r²SCAN gives the (110) surface of Co5Pt4 (I4/mmm) a surface formation energy of 1.9 J m⁻².

r²SCAN predicts that Al3Mo8N16 (01-15) (R-3m, no. 166) has a surface formation energy of 2.0 J m⁻².

r2SCAN+rVV10 predicts that the (01-2) surface of SbAs7O20 (P1) (remark: may be polar) has a surface formation energy of 1.4 J m⁻².

r2SCAN+D4 gives GaSiTe (0001) (P63mc, no. 186) a surface formation energy of 0.1 J m⁻².

r²SCAN gives BaLaCu4 (20-23) (P6/mmm, no. 191) a surface formation energy of 0.9 J m⁻².

r²SCAN gives NiAs-type IrSb (10-10) a surface formation energy of 1.0 J m⁻².

r²SCAN predicts that the (11-1) surface of Ca8Hf3GeO16 (P21/m) has a surface formation energy of 1.0 J m⁻².

r2SCAN+rVV10 gives BiIn2O3F3 (0 0 1) (Pnma, no. 62) (remark: perhaps lowered by a distortion) a surface formation energy of 0.9 J m⁻².

r²SCAN gives Li24CuZn7P4 (10-11) (P3m1, no. 156) a surface formation energy of 0.7 J m⁻².

GGA-PBEsol gives the (110) surface of Lu3Ru4Ge13 (Pm-3n) a surface formation energy of 1.3 J m⁻².

r²SCAN gives LiSrCuGeSe4 (2 1 1) (I-4, no. 82) a surface formation energy of 0.4 J m⁻².

r²SCAN predicts that Sr2SnSe3 (01-11) (P-3m1, no. 164) has a surface formation energy of 0.4 J m⁻².

r²SCAN gives the (010) surface of MgBe2S3 (Cc) a surface formation energy of 0.7 J m⁻².

r²SCAN predicts that NiRhPt2 (1 0 2) (P4/mmm, no. 123) has a surface formation energy of 1.8 J m⁻².

r²SCAN gives the (141) surface of Pd2Pt3Al2 (Ibam) a surface formation energy of 1.8 J m⁻².

r²SCAN gives the (1 1 2) surface of Mg4(SO4)3(SeO4) (P-4m2, no. 115) a surface formation energy of 0.8 J m⁻².

r2SCAN+rVV10 gives the (100) surface of AgHgCdTe3 (C2/m) (remark: perhaps lowered by a distortion) a surface formation energy of 0.3 J m⁻².

r2SCAN+rVV10 predicts that AgAuSc2O4 (1 1 0) (Pbcm, no. 57) has a surface formation energy of 1.2 J m⁻².

r²SCAN predicts that V3WRe5Al (1 0 5) (I4/mmm, no. 139) has a surface formation energy of 3.6 J m⁻².

r2SCAN+rVV10 predicts that the (100) surface of Cd3SnTe5 (P1) (remark: may be polar) has a surface formation energy of 0.4 J m⁻².

r²SCAN predicts that the (0001) surface of ThZnSi2 (P-3m1) has a surface formation energy of 0.7 J m⁻².

r²SCAN gives the (001) surface of HfTi2Al (Cmcm) a surface formation energy of 1.9 J m⁻².

r²SCAN gives TiAl2Si (1 1 0) (I4/mmm, no. 139) a surface formation energy of 1.5 J m⁻².

r2SCAN+rVV10 gives MgIn30TcSe40S8 (0 0 1) (P1, no. 1) (remark: may be polar) a surface formation energy of 0.5 J m⁻².

r²SCAN predicts that KRhGeSeS3 (0001) (R-3, no. 148) has a surface formation energy of 0.1 J m⁻².

r²SCAN gives BaCa2H6 (11-22) (P-62m, no. 189) a surface formation energy of 0.4 J m⁻².

r2SCAN+rVV10 predicts that Na7Mg8CdOF23 (0 1 0) (Pm, no. 6) (alt. termination) has a surface formation energy of 0.8 J m⁻².

r2SCAN+rVV10 gives the (0001) surface of WSeS (tungsten sulfoselenide) (P321, no. 150) a surface formation energy of 0.1 J m⁻².

r2SCAN+rVV10 gives the (0001) surface of GaSiSe (R-3m) a surface formation energy of 0.1 J m⁻².

r²SCAN gives the (11-1) surface of MnFe4Ga (P-1) a surface formation energy of 2.1 J m⁻².

r²SCAN gives CaIr2Al2 (1 0 3) (I4/mmm, no. 139) a surface formation energy of 1.4 J m⁻².

r2SCAN+rVV10 predicts that Cs6TlPb5Br18 (0 1 2) (P-1, no. 2) (remark: may be polar) has a surface formation energy of 0.3 J m⁻².